First-principles data

Within DFT-r2SCAN, LiNaH$_2$ (space group R$\bar{3}$m, No. 166) is found to have a ΔE$_f$ of -0.33 eV per atom. Within DFT-r2SCAN, VGa$_2$AgO$_6$ (space group C2/c, No. 15) is found to have a ΔE$_f$ of -1.90 eV per atom. As measured, NaAlSiO4 (nepheline, P63) has a formation enthalpy of -2092.8 kJ/mol (298 K). Within DFT-r2SCAN, NaAlSiO4 (space group Pca21) is found to have a ΔE$_f$ of -2.98 eV per atom. Within DFT-r2SCAN, Zr$_4$NdPr$_3$O$_{14}$ (space group R$\bar{3}$m, No. 166) is found to have a ΔE$_f$ of -3.73 eV per atom. AlPdNaF$_6$ (space group P$\bar{3}$1c, No. 163) was studied in DFT-r2SCAN, where its ΔE$_f$ equals -2.85 eV per atom. Within DFT-r2SCAN, MgLa$_4$ (space group I4/mmm, No. 139) is found to have a ΔE$_f$ of -0.07 eV per atom. Within DFT-r2SCAN, VCu$_2$RbS$_4$ (space group Ama2, No. 40) is found to have a ΔE$_f$ of -0.99 eV per atom. C$_{18}$H$_{30}$CdN$_4$O$_6$S$_2$ (space group P$\bar{1}$, No. 2) was studied in r2SCAN+rVV10, where its ΔE$_f$ equals -0.31 eV per atom.